Simulation summary

formula & space group & case & functional & remark & result \\
\hline
Li$_5$Sn$_2$ & R-3m, no. 166 & neutral $\mathrm{V_{Sn}}$ defect, 28-site supercell & r2SCAN meta-GGA & - & mean radial shift ⟨Δr⟩ of the defect's first neighbours (negative if inward) 0.057 Å; maximum displacement of a host atom from its unrelaxed position 0.238 Å \\
PdPtTe$_2$(0 0 1) surface & C2/m, no. 12 & slab thickness = 6.8 Å & PET-OMAD-S (machine-learned potential) & - & surface formation energy 0.7 J m⁻² \\
CdHg$_2$Zn$_2$Te$_5$ & Cm, no. 8 & neutral $\mathrm{V_{Te}}$ defect (next to 2 Hg and 2 Zn), 30 atoms per supercell, pure elements as reference & PBE+D4 & doubtful: it includes the strain energy of another functional's geometry & E$_{form}$ 1.3 eV \\
MnTe(1 1 0) surface & Fm-3m, no. 225 & slab thickness = 5.9 Å & DFT (PBEsol) & not the ground state & DOS near E$_F$ (about ±0.2 eV) 0.793 states/eV per atom; spin polarization near the Fermi level 5.71 %; largest on-site spin moment 3.949 μ_B \\
Y$_3$In$_2$N$_5$(11-20) surface & R-3m, no. 166 & slab thickness = 5.2 Å & DFT (PBE) & - & surface formation energy 2.0 J m⁻² \\
delta-MoN & P6$_3$mc, no. 186 & $\mathrm{B_{N}}$ defect (site 2 of 2), 4.17% B-doped & DFT (PBE) & - & DOS near E$_F$ (about ±0.4 eV) 0.434 states/eV per atom \\
GeO$_2$ & - & film with its surfaces parallel to the (0001) planes, approximately 10 Å thick & r2SCAN+D3(BJ) & - & electron affinity χ 4.9 eV \\
Mg$_2$PdZn(1 1 0) surface & P4/mmm, no. 123 & slab thickness = 6.8 Å & revPBE & - & work function Φ 3.5 eV \\